Computed values

When the reaction HfCl4 → HfCl3* + Cl* at a full inhibitor layer of ethanol (bound by EtOH + OH* → C2H5O* + H2O; 5.6 per nm²), less one molecule per cell, on Cu native-oxide surrogate, Cu2O(100) with 5.6 bridging OH per square nanometer (1.43 nm² cell, gas at 10 Pa) is calculated with transition-state theory on HSE06-D3(BJ)//r²SCAN+rVV10 (remark: not checked against measurements; a higher saddle may lie on the way; with estimated vibrations), the Arrhenius activation energy of the reaction from the adsorbed state (250 °C) is 0.31 eV, the log10 of the rate constant of the reaction from the adsorbed state in s⁻¹ (250 °C) is 9.9 and the log10 of the forward rate per site in s⁻¹, ignoring the reverse reaction (250 °C) is 4.1.